Calculated properties

| formula | symmetry | case | method | remark | result |
|---|---|---|---|---|---|
| Σ67 (337)[1-10] symmetric tilt grain boundary in fcc Au | - | - | r²SCAN | a lower structure may exist; may depend on the cell's size | shortest Au-Au distance 2.73 Å |
| clean AlN(10-10) | - | band of the scissor of NH2 bonded to Al and N (one mode per cell) at the reacting site after the step N2H4(g) → N2H3* + H* (at two bonded surface atoms (bare Al and bare N)), 1.2 nm² cell | GGA-PBEsol | not checked against measurements; the product may have lower forms; rough, from few k-points | infrared intensity (per cell, summed over both in-plane directions) 1.3 km/mol |
| gaseous S2Cl2 | - | name: disulfur dichloride | binary-encounter-Bethe (BEB) theory on Hartree-Fock orbitals with an ωB97M-V threshold | not checked against measurements | electron energy at the peak of the ionization cross section 68 eV |
| a-InGaO (In:Ga = 1:1) | - | O atom (bonded to 1 In and 2 Ga; 1.98 Å from the defect) at an O vacancy (charge +2; the missing O was bonded to 2 In and 1 Ga; nearest metals In at 2.1 Å, In at 2.7 Å, Ga at 3.0 Å, Ga at 3.1 Å and Ga at 3.2 Å) | LAK on r2SCAN geometries | such values missed their lab check; a learned potential made the glass; includes a lasting rearrangement of the glass | quadrupole coupling C_Q of ¹⁷O -5.00 MHz |
| methylated amorphous SiO2 (a model of SiOCH), with 2.8 Si-CH3 and 1.4 OH per nm² | - | reaction Ru(dmbd)(CO)3 → Ru(dmbd)(CO)2* + CO (Ru(dmbd)(CO)3 = tricarbonyl(2,3-dimethylbutadiene)ruthenium), 1.45 nm² cell, gas at 10 Pa | transition-state theory on ωB97M-V//r2SCAN+rVV10 | r2SCAN+rVV10 missed its lab check on sticking probabilities; one patch of a glass that a learned potential made; the slab may have a lower form | Arrhenius activation energy of the reaction from the adsorbed state (250 °C) 1.62 eV; log10 of the rate constant of the reaction from the adsorbed state in s⁻¹ (250 °C) -2.5; log10 of the reverse rate constant in s⁻¹ (250 °C) 7.0; log10 of the reaction probability per collision (250 °C) -15.2 |
| amorphous InGaZnO4 | - | O atom (bonded to 1 In and 3 Zn; 3.41 Å from the defect) at an O vacancy holding two H (charge +2; as one H on metal and a hydroxyl; the missing O was bonded to 2 In, 1 Ga and 1 Zn; nearest metals In at 2.0 Å, Zn at 2.1 Å, Ga at 2.3 Å, In at 2.8 Å and Zn at 3.2 Å) | LAK on r2SCAN geometries | such values missed their lab check; a learned potential made the glass | quadrupole coupling C_Q of ¹⁷O 3.50 MHz |
| the gas-phase reaction GaCl2(OtBu) → GaCl(OtBu) + Cl | - | - | a collision-limit estimate on CCSD(T)//PBE0-D3(BJ) | not checked against measurements | log10 of an upper bound on the high-pressure rate constant in s⁻¹ (200 °C) -28.2; log10 of an upper bound on the high-pressure rate constant in s⁻¹ (300 °C) -20.3; log10 of an upper bound on the high-pressure rate constant in s⁻¹ (400 °C) -14.7 |
| B2 NiAl | Pm-3m | Sb on Ni's site | r²SCAN | not checked against measurements | isotropic principal value of the elastic dipole (positive if it expands the crystal) 17.6 eV |
| a-InGaO (In:Ga = 3:1) | - | O atom (bonded to 2 In and 1 Ga at 1.87 to 2.12 Å) (the higher in coupling of 2 such), non-defective cell, melt-quench realization 1 | r²SCAN | such values missed their lab check; a learned potential made the glass | quadrupole coupling C_Q of ¹⁷O 5.58 MHz; field-gradient asymmetry η 0.16 |
| rutile (titanium dioxide) | - | interstitial N atom | HSE | a lower state may be missing; a further charge may be stable; this method missed its lab check | highest stable charge 3 e; lowest stable charge -3 e |
| decomposition of surface-bound CH3O to surface-bound HCHO and hydrogen adatom on W(110) | - | - | harmonic transition-state theory on optB88-vdW//rev-vdW-DF2 | the same calculation in rev-vdW-DF2 missed its lab check on barriers | log10 of the forward rate constant in s⁻¹ (200 °C) 4.2; log10 of the forward rate constant in s⁻¹ (300 °C) 5.7; log10 of the forward rate constant in s⁻¹ (400 °C) 6.7; log10 of the backward rate constant in s⁻¹ (300 °C, per site at unit coverages) 2.5 |
| [Ru(C6H5O)(H2O)5]2+ (solvent: water) | - | octahedral, doublet, ligand bound by 1 phenolic O; ligand, in any protonation state: phenolate | ωB97M-V/SMD//B3LYP-D4 with no outer waters | - | HOMO energy -8.736 eV; LUMO energy (may be a diffuse state) -1.096 eV; continuum solvation energy -914.2 kJ/mol; dipole moment (about the center of mass) 16.23 D |